crystal	space group	method	remark	energy of mixing ΔE_mix (reference states: CdZnSeTe and CdZnSeS, both in space group R3m) [meV atom⁻¹]
Cd3Zn3Se3TeS2	Cm	HSE06	doubtful: it includes the strain energy of another functional's geometry	-1.182